DFT results

the beryllium silver vanadium selenide BeAg2VSe4 in I-4 was studied in DFT (r2SCAN), where its average DOS within approximately ±0.2 eV of the Fermi level equals 0.214 states/eV per atom, its spin polarization P close to the Fermi level equals 100 % and its largest atomic spin magnetic moment equals 1.309 μB.
Within PET-OMat-S (machine-learned potential), MgZn5SeTe5 in P3m1 is found to have an atomic volume of 29.2 Å3/atom.